r2SCAN gives tetragonal CaIn2Zn2 [#139] a C11 of 90.1 GPa, a C12 of 26.5 GPa, a C13 of 45.7 GPa, a C33 of 89.5 GPa, a C44 of 29.5 GPa and a C66 of 33.8 GPa.